DFT results

LAK on r2SCAN geometries gives a Zn atom (bonded to 4 O; to 5 O without the defect; 3.66 Å from the defect) at an O vacancy (charge +2; the missing O was bonded to 2 In and 2 Zn; nearest metals In at 2.2 Å, Zn at 2.2 Å, In at 2.4 Å, Zn at 2.5 Å and Zn at 3.2 Å) in amorphous In-Zn-O with In:Zn = 1:5 (remark: such values missed their lab check; a learned potential made the glass; the structure isn't a minimum in HSE06) a ⁶⁷Zn quadrupolar coupling constant C_Q of 22.1 MHz. LAK on r2SCAN geometries predicts that a Zn atom (bonded to 5 O at 2.04 to 2.12 Å) in amorphous Ga-Zn-O with Ga:Zn = 1:5 (no defects, quench #5) (remark: such values missed their lab check; a learned potential made the glass) has a ⁶⁷Zn quadrupolar coupling constant C_Q of 12.1 MHz. HSE06 on r2SCAN geometries predicts that a Zn atom (bonded to 4 O; 2.48 Å from the defect) at interstitial H (charge -1; as a hydroxyl; nearest metals Zn at 2.3 Å, Zn at 2.4 Å, Zn at 2.5 Å, Zn at 2.5 Å and Zn at 2.5 Å) in amorphous In-Zn-O with In:Zn = 1:3 (remark: such values missed their lab check; a learned potential made the glass; it may ionize in a larger cell; metals trap two of the electrons, and in HSE06 such forms are almost never as stable as charge +1) has a ⁶⁷Zn quadrupolar coupling constant C_Q of 18.5 MHz. LAK on r2SCAN geometries predicts that a Zn atom (bonded to 4 O; 2.41 Å from the defect) at an O vacancy holding one H (charge +1; as H on metal; the missing O was bonded to 1 Ga and 3 Zn; nearest metals Zn at 1.8 Å, Zn at 1.9 Å, Zn at 2.8 Å, Ga at 3.0 Å and Zn at 3.2 Å) in amorphous Ga-Zn-O with Ga:Zn = 1:2 (remark: such values missed their lab check; a learned potential made the glass; includes a lasting rearrangement of the glass) has a ⁶⁷Zn quadrupolar coupling constant C_Q of 43.5 MHz. r2SCAN gives a Zn atom (bonded to 5 O; 2.90 Å from the defect) at an O vacancy holding two H (charge 0; as two H on metals; the missing O was bonded to 2 Ga and 1 Zn; nearest metals Ga at 1.7 Å, Ga at 1.9 Å, Zn at 2.0 Å, Zn at 3.0 Å and Ga at 3.1 Å) in amorphous Ga-Zn-O with Ga:Zn = 2:1 (remark: such values missed their lab check; a learned potential made the glass) a ⁶⁷Zn quadrupolar coupling constant C_Q of -10.4 MHz and an asymmetry ηQ of the quadrupole coupling tensor of 0.67. r2SCAN with semicore states predicts that a Zn atom (bonded to 4 O at 1.92 to 2.13 Å) in amorphous Ga-Zn-O with Ga:Zn = 1:1 (no defects, quench #6) (remark: such values missed their lab check; a learned potential made the glass) has a ⁶⁷Zn quadrupolar coupling constant C_Q of 32.6 MHz. HSE06 on r2SCAN geometries predicts that a Zn atom (with a share of the trapped electrons; neighbours O at 2.09, 2.10 and 2.12 Å; nearest metal Zn at 2.61 Å; 1.65 Å from the defect) at an O vacancy holding one H (charge -1; as H on metal; the missing O was bonded to 4 Zn; nearest metals Zn at 1.6 Å, Zn at 1.6 Å, Zn at 1.8 Å, Zn at 2.1 Å and Zn at 3.3 Å) in amorphous In-Zn-O with In:Zn = 1:2 (remark: such values missed their lab check; a learned potential made the glass; it may ionize in a larger cell; metals trap two of the electrons, and in HSE06 such forms are almost never as stable as charge +1; the sign means little, as η is near 1) has a ⁶⁷Zn quadrupolar coupling constant C_Q of -10.8 MHz and an asymmetry ηQ of the quadrupole coupling tensor of 0.89. HSE06 on r2SCAN geometries predicts that a Zn atom (bonded to 4 O; 3.46 Å from the defect) at interstitial H (charge -1; as a hydroxyl; nearest metals Ga at 2.3 Å, Zn at 2.3 Å, Zn at 2.6 Å, Zn at 2.7 Å and Zn at 2.8 Å) in a-InGaZnO (In:Ga:Zn = 1:3:6) (remark: such values missed their lab check; a learned potential made the glass; metals trap two of the electrons, and in HSE06 such forms are almost never as stable as charge +1; the sign means little, as η is near 1) has a ⁶⁷Zn quadrupolar coupling constant C_Q of 18.5 MHz. LAK on r2SCAN geometries gives a Zn atom (bonded to 4 O and 1 H; to 4 O without the defect; 2.21 Å from the defect) at an O vacancy holding one H (charge -1; as H on metal; the missing O was bonded to 1 In, 1 Ga and 2 Zn; nearest metals Ga at 1.7 Å, Zn at 1.9 Å, In at 2.1 Å, Zn at 2.2 Å and Zn at 3.4 Å) in a-InGaZnO4 cooled at a rate of 270 × 10¹² K/s (remark: such values missed their lab check; a learned potential made the glass; metals trap two of the electrons, and in HSE06 such forms are almost never as stable as charge +1) a ⁶⁷Zn quadrupolar coupling constant C_Q of 20.3 MHz. r2SCAN with semicore states predicts that a Zn atom (bonded to 5 O at 1.97 to 2.33 Å) in amorphous In-Ga-Zn oxide (In:Ga:Zn = 2:1:3) (defect-free, quenched sample 7) (remark: such values missed their lab check; a learned potential made the glass) has a ⁶⁷Zn quadrupolar coupling constant C_Q of 6.2 MHz. r2SCAN with semicore states predicts that a Zn atom (bonded to 5 O at 1.97 to 2.14 Å) in amorphous In-Zn-O with In:Zn = 2:1 (no defects, quench #3) (remark: such values missed their lab check; a learned potential made the glass) has a ⁶⁷Zn quadrupolar coupling constant C_Q of 11.1 MHz.